## adsorbate-free α-Al2O3(0001), band of the rock of CH3 bonded to N (mixed with the antisymmetric deformation of CH3 bonded to N; the highest in wavenumber of 3 such; one mode per cell) at the reacting site after the step SiMe3(NMe2) → SiMe3* + NMe2*, A_cell = 1.4 nm²
PBEsol results
remark: such values missed their lab check in r2SCAN+rVV10; the product may have lower forms
harmonic frequency: 1237 cm-1

## (0001)-oriented β-Si3N4 with 6.0 NH2 and 6.0 NH surface species per nm², band of the symmetric N-H stretch of hydrogen-bonded NH2 bonded to Si (the lower in wavenumber of 2 such; 2 modes per cell) at the reacting site after the step N-MoF5* + N2H4 → N-MoF4(NHNH2)* + HF (earlier: MoF6 binds at N-H and loses F as HF; one surface proton had also moved), A_cell = 1.5 nm²
PBEsol results
remark: such values missed their lab check in r2SCAN+rVV10; the product may have lower forms
harmonic vibrational frequency (intensity-weighted average): 3320 cm-1

## Si(100)-(2×1) with the dangling bond of each dimer atom saturated by H, band of the twist of CH2 bonded to C and N (one mode per cell) at the reacting site after the step Si-H* + Hf(NEtMe)4 → Si-NEtMe* + HfH(NEtMe)3, A_cell = 1.2 nm²
r2SCAN+rVV10 results
remark: the product may have lower forms
harmonic frequency: 1336 cm-1

## AlN(10-10) surface with each top-layer Al capped by one NH2 and each top-layer N by one H, band of the bend of NH bonded to Al and Hf (the higher in wavenumber of 2 such; one mode per cell) at the reacting site after the step N-H* + Hf(NEtMe)4 → N-Hf(NEtMe)3* + HNEtMe, A_cell = 0.9 nm²
rev-vdW-DF2 results
remark: the product may have lower forms
harmonic frequency: 939 cm-1

## quartz (SiO2) [P3_221], Cu_i-B_Si associate, charge +1, C1 symmetry, local vibrational mode: the 2nd highest of 3, mostly of atoms other than the defect's B, in a phonon gap
r²SCAN results
remark: its lab check passed, but had no case like this
harmonic vibrational frequency: 958 cm-1
ω_harm (defect B: ¹¹B → ¹⁰B): 962 cm-1

## hydroxylated tetragonal SrTiO3(001), SrO-ended, with 3.3 OH that bridge two Sr and 3.3 lattice OH per nm², band of the O-H stretch of hydrogen-bonded OH bonded to two Sr and Ti (4 modes per cell), A_cell = 1.2 nm²
PBEsol results
remark: such values missed their lab check in r2SCAN+rVV10; the real surface's full reconstruction is left out
harmonic vibrational frequency (intensity-weighted average): 2470 cm-1

## C [Fd-3m], H_i center, charge -1, D3d symmetry, local vibrational mode: the 2nd highest of 2, a bend or wag of H across its bonds to C and C, 2-fold degenerate
HSE06 at r2SCAN's lattice results
harmonic vibrational frequency: 1511 cm-1

## baddeleyite-type HfO2, H_i-Ca_Hf associate, charge -1, C1 symmetry, local vibrational mode: the highest of 3, mainly a stretch of O-H
PBEsol at r2SCAN's lattice results
remark: rough, as the stretch pulls hard on its neighbours
harmonic vibrational frequency: 2748 cm-1

## 4H-SiC, B_i center, 4H polytype, charge +1, C3v symmetry, local vibrational mode: the highest of 2, mostly of atoms other than the defect's B, 2-fold degenerate, in a phonon gap
HSE06 at r2SCAN's lattice results
remark: its lab check passed, but had no case like this
harmonic vibrational frequency: 708 cm-1